1. FeMoO4 (P-1): r²SCAN+U cell volume per atom 10.9 Å³/atom
2. triclinic ZnGeF4 (P-1): r2SCAN meta-GGA theoretical energy gap 4.32 eV